First-principles data

Q: What does r²SCAN+rVV10 give for the 119Sn Mössbauer resonance in uranium tin fluoride USn2F8 (C2/m, No. 12)?
A: The isomeric shift of Sn referred to CaSnO3 or SnO2 is 4.30 mm/s, the quadrupole splitting ΔE_Q of Sn is 1.56 mm/s, the V_zz at the Sn nucleus is -18.5 ×10²¹ V/m² and the EFG asymmetry (Sn) is 0.34.

Q: What does DFT-r2SCAN give for the 119Sn Mössbauer resonance in Ag-In-Sn compound Ag3In2Sn2 (C2/m, No. 12)?
A: The isomeric shift of Sn referred to CaSnO3 or SnO2 is 2.53 mm/s, the quadrupole splitting ΔE_Q of Sn is -0.62 mm/s, the V_zz at the Sn nucleus is 7.39 ×10²¹ V/m² and the EFG asymmetry (Sn) is 0.24.

Task: estimate the DFT-r2SCAN result for the 119Sn Mössbauer resonance in CsSnBO3 (P213, No. 198).
Answer: isomeric shift of Sn referred to CaSnO3 or SnO2 2.47 mm/s, quadrupole splitting ΔE_Q of Sn 2.17 mm/s, V_zz at the Sn nucleus -26.2 ×10²¹ V/m² and EFG asymmetry (Sn) 0.00

Q: What does DFT-r2SCAN give for the 119Sn Mössbauer resonance in copper tin phosphide Cu3SnP7 (P21/m, No. 11)?
A: The isomeric shift of Sn referred to CaSnO3 or SnO2 is 1.97 mm/s, the quadrupole splitting ΔE_Q of Sn is 1.16 mm/s, the V_zz at the Sn nucleus is -13.6 ×10²¹ V/m² and the EFG asymmetry (Sn) is 0.45.

Q: What does DFT-r2SCAN give for the 119Sn Mössbauer resonance in Cu-Hf-Sn compound Cu2HfSn (P63/mmc, No. 194)?
A: The isomeric shift of Sn referred to CaSnO3 or SnO2 is 1.35 mm/s, the quadrupole splitting ΔE_Q of Sn is 0.28 mm/s, the V_zz at the Sn nucleus is -3.39 ×10²¹ V/m² and the EFG asymmetry (Sn) is 0.00.

Task: estimate the DFT-r2SCAN result for the 119Sn Mössbauer resonance in copper cadmium tin oxide CuCdSnO4 (Imma, No. 74).
Answer: isomeric shift of Sn referred to CaSnO3 or SnO2 0.23 mm/s, quadrupole splitting ΔE_Q of Sn 0.53 mm/s, V_zz at the Sn nucleus -6.27 ×10²¹ V/m² and EFG asymmetry (Sn) 0.41

Q: What does DFT-r2SCAN give for the 119Sn Mössbauer resonance in Mg-Ga-Sn compound Mg3GaSn2 (C2/c, No. 15)?
A: The isomeric shift of Sn referred to CaSnO3 or SnO2 is 2.38 mm/s, the quadrupole splitting ΔE_Q of Sn is -1.11 mm/s, the V_zz at the Sn nucleus is 13.2 ×10²¹ V/m² and the EFG asymmetry (Sn) is 0.28.

Task: estimate the DFT-r2SCAN result for the 119Sn Mössbauer resonance in rhodium tin telluride Rh2SnTe (P21/c, No. 14).
Answer: isomeric shift of Sn referred to CaSnO3 or SnO2 1.75 mm/s, quadrupole splitting ΔE_Q of Sn -1.15 mm/s, V_zz at the Sn nucleus 13.0 ×10²¹ V/m² and EFG asymmetry (Sn) 0.63

Task: estimate the DFT-r2SCAN result for the 119Sn Mössbauer resonance in Mg-Co-Rh-Sn compound MgCoRhSn (F-43m, No. 216).
Answer: isomeric shift of Sn referred to CaSnO3 or SnO2 1.23 mm/s, quadrupole splitting ΔE_Q of Sn 0.07 mm/s, V_zz at the Sn nucleus -0.80 ×10²¹ V/m² and EFG asymmetry (Sn) 0.69

Q: What does DFT-r2SCAN give for the 119Sn Mössbauer spectrum of La2Cu3Sn (Fmmm)?
A: The isomeric shift of Sn referred to CaSnO3 or SnO2 is 1.81 mm/s, the quadrupole splitting ΔE_Q of Sn is 0.22 mm/s, the V_zz at the Sn nucleus is -2.65 ×10²¹ V/m² and the EFG asymmetry (Sn) is 0.22.

Task: estimate the DFT-r2SCAN result for the 119Sn Mössbauer spectrum of Ti4Rh15Sn (P4/mmm).
Answer: isomeric shift of Sn referred to CaSnO3 or SnO2 1.50 mm/s, quadrupole splitting ΔE_Q of Sn -0.25 mm/s, V_zz at the Sn nucleus 3.03 ×10²¹ V/m² and EFG asymmetry (Sn) 0.00

Task: estimate the r²SCAN+rVV10 result for the 119Sn Mössbauer resonance in MnSn2(BO3)2 (C2/m, No. 12).
Answer: isomeric shift of Sn referred to CaSnO3 or SnO2 3.11 mm/s, quadrupole splitting ΔE_Q of Sn 2.19 mm/s, V_zz at the Sn nucleus -26.3 ×10²¹ V/m² and EFG asymmetry (Sn) 0.19

Q: What does r²SCAN+rVV10 give for the 119Sn Mössbauer resonance in InSnICl2 (P1, No. 1)?
A: The isomeric shift of Sn referred to CaSnO3 or SnO2 is 3.76 mm/s, the quadrupole splitting ΔE_Q of Sn is 1.12 mm/s, the V_zz at the Sn nucleus is -13.3 ×10²¹ V/m² and the EFG asymmetry (Sn) is 0.26.

Q: What does DFT-r2SCAN give for the 119Sn Mössbauer resonance in Mg-Ir-Sn compound Mg8Ir2Sn (Immm, No. 71)?
A: The isomeric shift of Sn referred to CaSnO3 or SnO2 is 1.99 mm/s, the quadrupole splitting ΔE_Q of Sn is -0.70 mm/s, the V_zz at the Sn nucleus is 7.91 ×10²¹ V/m² and the EFG asymmetry (Sn) is 0.67.

Task: estimate the DFT-r2SCAN result for the 119Sn Mössbauer resonance in Rh-Pd-Sn compound Rh2PdSn2 (P4/mbm, No. 127).
Answer: isomeric shift of Sn referred to CaSnO3 or SnO2 1.43 mm/s, quadrupole splitting ΔE_Q of Sn 0.96 mm/s, V_zz at the Sn nucleus -10.7 ×10²¹ V/m² and EFG asymmetry (Sn) 0.73

Task: estimate the DFT-r2SCAN result for the 119Sn Mössbauer resonance in cesium potassium tin oxide CsKSnO3 (Cmcm, No. 63).
Answer: isomeric shift of Sn referred to CaSnO3 or SnO2 0.46 mm/s, quadrupole splitting ΔE_Q of Sn -0.60 mm/s, V_zz at the Sn nucleus 6.62 ×10²¹ V/m² and EFG asymmetry (Sn) 0.76

Task: estimate the DFT-r2SCAN result for the 119Sn Mössbauer spectrum of Bi5Sn2O12 (C2/m).
Answer: isomeric shift of Sn referred to CaSnO3 or SnO2 0.21 mm/s, quadrupole splitting ΔE_Q of Sn -0.59 mm/s, V_zz at the Sn nucleus 7.07 ×10²¹ V/m² and EFG asymmetry (Sn) 0.27

Q: What does r²SCAN+rVV10 give for the 119Sn Mössbauer resonance in barium cadmium tin fluoride BaCdSn2F8 (P2/m, No. 10)?
A: The isomeric shift of Sn referred to CaSnO3 or SnO2 is 3.58 mm/s, the quadrupole splitting ΔE_Q of Sn is 1.68 mm/s, the V_zz at the Sn nucleus is -20.3 ×10²¹ V/m² and the EFG asymmetry (Sn) is 0.06.

Q: What does DFT-r2SCAN give for the 119Sn Mössbauer resonance in hafnium aluminum tin nitride Hf4AlSnN2 (P-6m2, No. 187)?
A: The isomeric shift of Sn referred to CaSnO3 or SnO2 is 1.90 mm/s, the quadrupole splitting ΔE_Q of Sn is 1.99 mm/s, the V_zz at the Sn nucleus is -24.0 ×10²¹ V/m² and the EFG asymmetry (Sn) is 0.00.

Task: estimate the DFT-r2SCAN result for the 119Sn Mössbauer spectrum of Zr3SnP (Cmcm).
Answer: isomeric shift of Sn referred to CaSnO3 or SnO2 1.72 mm/s, quadrupole splitting ΔE_Q of Sn 0.23 mm/s, V_zz at the Sn nucleus -2.76 ×10²¹ V/m² and EFG asymmetry (Sn) 0.26

Task: estimate the r²SCAN+rVV10 result for the 119Sn Mössbauer resonance in barium gold tin antimonide BaAu4SnSb2 (P4/mmm, No. 123).
Answer: isomeric shift of Sn referred to CaSnO3 or SnO2 2.01 mm/s and quadrupole splitting ΔE_Q of Sn -0.09 mm/s

Q: What does DFT-r2SCAN give for the 119Sn Mössbauer resonance in Ba-Pt-In-Sn compound BaPtIn2Sn (I4mm, No. 107)?
A: The isomeric shift of Sn referred to CaSnO3 or SnO2 is 2.12 mm/s, the quadrupole splitting ΔE_Q of Sn is 0.25 mm/s, the V_zz at the Sn nucleus is -3.05 ×10²¹ V/m² and the EFG asymmetry (Sn) is 0.00.

Task: estimate the DFT-r2SCAN result for the 119Sn Mössbauer resonance in Y-Cu-Sn compound Y12Cu6Sn (Im-3, No. 204).
Answer: isomeric shift of Sn referred to CaSnO3 or SnO2 1.66 mm/s and quadrupole splitting ΔE_Q of Sn 0.00 mm/s

Q: What does r²SCAN+rVV10 give for the 119Sn Mössbauer resonance in barium tin antimonide Ba5Sn2Sb6 (Pbam, No. 55)?
A: The isomeric shift of Sn referred to CaSnO3 or SnO2 is 1.94 mm/s, the quadrupole splitting ΔE_Q of Sn is 0.39 mm/s, the V_zz at the Sn nucleus is -4.50 ×10²¹ V/m² and the EFG asymmetry (Sn) is 0.59.

Q: What does DFT-r2SCAN give for the 119Sn Mössbauer resonance in lithium magnesium tin sulfide Li2MgSnS4 (I-4, No. 82)?
A: The isomeric shift of Sn referred to CaSnO3 or SnO2 is 1.26 mm/s, the quadrupole splitting ΔE_Q of Sn is 0.02 mm/s, the V_zz at the Sn nucleus is -0.193 ×10²¹ V/m² and the EFG asymmetry (Sn) is 0.00.

Q: What does DFT-r2SCAN give for the 119Sn Mössbauer resonance in Tb-Pt-Sn compound TbPt2Sn (P63/mmc, No. 194)?
A: The isomeric shift of Sn referred to CaSnO3 or SnO2 is 1.50 mm/s, the quadrupole splitting ΔE_Q of Sn is -1.37 mm/s, the V_zz at the Sn nucleus is 16.6 ×10²¹ V/m² and the EFG asymmetry (Sn) is 0.00.

Q: What does DFT-r2SCAN give for the 119Sn Mössbauer resonance in Mg-Sn compound MgSn (C2/m, No. 12)?
A: The isomeric shift of Sn referred to CaSnO3 or SnO2 is 2.36 mm/s, the quadrupole splitting ΔE_Q of Sn is 1.16 mm/s, the V_zz at the Sn nucleus is -13.5 ×10²¹ V/m² and the EFG asymmetry (Sn) is 0.50.

Q: What does DFT-r2SCAN give for the 119Sn Mössbauer resonance in Ca-Ni-Sn compound Ca3Ni7Sn2 (R-3m, No. 166)?
A: The isomeric shift of Sn referred to CaSnO3 or SnO2 is 1.71 mm/s, the quadrupole splitting ΔE_Q of Sn is 1.08 mm/s, the V_zz at the Sn nucleus is -13.0 ×10²¹ V/m² and the EFG asymmetry (Sn) is 0.00.

Q: What does r²SCAN+rVV10 give for the 119Sn Mössbauer spectrum of LiGa2SnBr5 (Cmc21)?
A: The isomeric shift of Sn referred to CaSnO3 or SnO2 is 3.95 mm/s, the quadrupole splitting ΔE_Q of Sn is 0.42 mm/s, the V_zz at the Sn nucleus is -4.95 ×10²¹ V/m² and the EFG asymmetry (Sn) is 0.39.

Q: What does DFT-r2SCAN give for the 119Sn Mössbauer spectrum of RhPdCuSn (F-43m)?
A: The isomeric shift of Sn referred to CaSnO3 or SnO2 is 1.33 mm/s and the quadrupole splitting ΔE_Q of Sn is 0.00 mm/s.

Q: What does r²SCAN+rVV10 give for the 119Sn Mössbauer resonance in lanthanum gold tin sulfide LaAuSnS (R-3m, No. 166)?
A: The isomeric shift of Sn referred to CaSnO3 or SnO2 is 2.16 mm/s, the quadrupole splitting ΔE_Q of Sn is -0.43 mm/s, the V_zz at the Sn nucleus is 5.17 ×10²¹ V/m² and the EFG asymmetry (Sn) is 0.00.

Q: What does DFT-r2SCAN give for the 119Sn Mössbauer resonance in lanthanum nickel tin nitride LaNi2SnN (Cmcm, No. 63)?
A: The isomeric shift of Sn referred to CaSnO3 or SnO2 is 1.75 mm/s, the quadrupole splitting ΔE_Q of Sn is 0.39 mm/s, the V_zz at the Sn nucleus is -4.14 ×10²¹ V/m² and the EFG asymmetry (Sn) is 0.92.